Simulation summary

YCo2SiP in I4mm was studied in DFT-PBEsol, where its net magnetic moment μ equals 0.10 μ_B/atom.